MACE-MPA-0 (machine-learned potential) gives CdHg2Se4Sn in Pmmm (-3% (001) biaxial strain) a mean atomic volume of 24.4 Å³/atom. GGA-PBEsol predicts that AgAuPdSn in Pm (keeping the AgCuPdSn lattice) has an electronic DOS in a window of about ±0.2 eV centered on the Fermi energy of 0.352 states/eV per atom. GGA-PBE gives GeSiO4 in P63 a lattice constant a of 5.131 Å, a lattice parameter c of 8.950 Å, a theoretical density of 2.681 g/cm3, a mean nearest-neighbour (NN) spacing of 1.646 Å, a shortest O–X distance (X in the first shell) of 1.615 Å and a maximum first-shell O–neighbour separation r_max of 1.752 Å. GGA-PBEsol predicts that Mg10PbZn in P-62m (+0.75% (0001) biaxial strain) has a mean atomic volume of 22.3 Å³/atom.